DFT-PBEsol run on BaAg4La (space group F-43m) finished: calculated bandgap = 0.00 eV
DFT-PBEsol run on GaAl4N5 (space group I4/m) finished: calculated bandgap = 3.29 eV
DFT (LDA) run on Bi2O2Se (space group I4/mmm), external pressure of 2.5 GPa finished: calculated bandgap = 0.52 eV
DFT-HSE06 run on ZnCd4Se5 (space group I-4m2) finished: calculated bandgap = 1.57 eV